Simulation summary

Q: What does MACE-MPA-0 (machine-learned potential) give for the (100) surface of MnP-type nickel monosilicide (Pnma) (slab thickness = 10.3 Å)?
A: The specific surface energy is 2.04 J m-2.

Task: estimate the SevenNet-l3i5 (machine-learned potential) result for P at the C position (P_C) (site 1 of 3) in Nb2CN (Pm) (substitution level 1/6).
Answer: substitution energy 0.20 eV